Calculated properties

otherwise clean silicon (001)-(2×1) surface, reaction OH* → O* + H* (decomposition of an adsorbed fragment; the group's H moves to a surface Si atom that is two bonds from its site, and its O atom bonds to a surface Si atom that is bonded to its site) at the two atoms of one dimer (Si-OH and Si-H), slab model with a 2.36 nm² lateral cell; r2SCAN+rVV10; zero-point correction to the reaction energy: -0.05 eV
Si0.5Ge0.5(100)-(2×1), with one H on each dimer atom, etch step (*Ge)2(*GeH)SiH + H(g) → (*Ge)(*GeH)SiH2 + *Ge• (H• breaking the Si-Ge back bond, from the Si side), at a site with one Si that starts bonded to H at 1.49, Ge at 2.38, Ge at 2.39 and Ge at 2.45 Å, whose 2.39 Å bond breaks, 1.22 nm² cell; r2SCAN+rVV10 (remark: one random arrangement of the alloy); zero-point correction to the reaction energy (from the separated reactants to the product): 0.19 eV